DFT-PBEsol predicts that MgGe4Se5 (space group C2/m, monoclinic) has a volume per atom of 21 Å^3/atom.
MACE-MPA-0 (machine-learned potential) gives BaMgCu2 (space group R-3m, rhombohedral) a G_VRH of 16.07 GPa, an aggregate Young's modulus Y (VRH) of 41.25 GPa, a stiffness matrix element C11 of 66.31 GPa, a stiffness matrix element C12 of 34.60 GPa, a stiffness matrix element C13 of 10.97 GPa and a stiffness matrix element C33 of 49.91 GPa.
r2SCAN+D3(BJ)-ATM gives HgZn3SeTe3 (space group Pmm2, orthorhombic) a wavenumber of the lowest-lying optical phonon at the Brillouin zone centre (negative if imaginary) of 26.22 cm-1.
DFT (LDA) gives Pt2Se3Te (space group P3m1, trigonal) a volume per atom of 20 Å^3/atom.